WPI (space group P-6m2) by PBE (remark: doubtful: it includes the strain energy of another functional's geometry) → enthalpy of formation 0.35 eV atom⁻¹
VRuN (space group I-4m2) by r2SCAN+SOC (remark: doubtful: it includes the strain energy of another functional's geometry) → enthalpy of formation -0.40 eV atom⁻¹
In2GaAlAs4 (space group R3m) by LDA (remark: doubtful: it includes the strain energy of another functional's geometry) → enthalpy of formation -0.27 eV atom⁻¹
NaLaHf2O6 (space group Amm2) by SevenNet-0 (machine-learned potential) → enthalpy of formation -3.29 eV atom⁻¹